First-principles data

Q: What does DFT-HSE06 give for CsKTlSb (Amm2, no. 38)?
A: The calculated minimum direct band gap is 0.69 eV, the calculated band gap with SOC is 0.50 eV and the calculated minimum vertical band gap in the presence of SOC is 0.54 eV.

Task: estimate the r2SCAN+rVV10 result for C8H13N3O5 (P21).
Answer: calculated bandgap 5.06 eV

Task: estimate the DFT-r2SCAN result for Ni₃SnSb₅ (P2/m, no. 10).
Answer: n(Ni 3d) per atom summed over filled states 8.9, occupied Ni 3d band center relative to the Fermi level -2.44 eV, n(Sn 5s) per atom summed over filled states 1.6, occupied Sn 5s band center relative to the Fermi level -7.08 eV, n(Sn 5p) per atom summed over filled states 2.6 and occupied Sn 5p band center relative to the Fermi level -3.15 eV

Task: estimate the r2SCAN+rVV10 result for KZnGaBr₄ (P2₁/m, no. 11).
Answer: hole effective mass along [101] 1.5 m₀, hole mass m_h at 13 degrees from [10−1] 1.7 m₀ and m_h* along b 1.8 m₀

Q: What does DFT-r2SCAN give for Mg₃Ni₂CuIn₃ (P-62m, no. 189)?
A: The avg. Bader charge (Mg) is 1.55 e, the avg. Bader charge (Ni) is -0.86 e, the avg. Bader charge (Cu) is -1.71 e and the avg. Bader charge (In) is -0.41 e.

Q: What does r2SCAN+rVV10 give for KCuSe (Cmcm, no. 63)?
A: The magnitude of C_Q(Cu) is 43.3 MHz, the highest Cu NQR frequency is 21.7 MHz, the principal component of the electric field gradient at the selenium site is -12.4 ×10²¹ V/m² and the η_Q(Se) is 0.82.

Q: What does DFT-r2SCAN give for La₃AuAl₃Ge₂ (P-62m, no. 189)?
A: The real part of the relative permittivity at 633 nm is 4.0 and the imaginary dielectric function ε_2(633 nm) is 24.

Task: estimate the r2SCAN+rVV10 result for La₃Sb₂Se (Fddd, no. 70).
Answer: shortest La–Se bond length 3.15 angstrom and shortest La–Sb bond length 3.19 angstrom

Task: estimate the DFT-r2SCAN result for Na₂MgP₂O₇ (R32, no. 155).
Answer: shortest P–O bond length 1.51 angstrom, shortest Mg–O bond length 2.07 angstrom and shortest Na–O bond length 2.46 angstrom

Q: What does DFT-r2SCAN give for Fr₂B₁₂H₁₂ (Fm-3, no. 202)?
A: The calculated minimum direct band gap is 5.70 eV, the calculated band gap with SOC is 5.67 eV and the calculated minimum vertical band gap in the presence of SOC is 5.67 eV.

Q: What does DFT-r2SCAN give for LaPt₃B (P4mm, no. 99)?
A: The partial DOS of La 5d states at E_F per eV and La atom is 0.17, the partial DOS of La 4f states at E_F per eV and La atom is 0.020, the partial DOS of Pt 5d states at E_F per eV and Pt atom is 0.047 and the partial DOS of B 2p states at E_F per eV and B atom is 0.083.

Task: estimate the DFT-r2SCAN result for YbFeNiGe₂ (I-4m2, no. 119).
Answer: D(E_F) with spin-orbit interaction 1.62 per eV per atom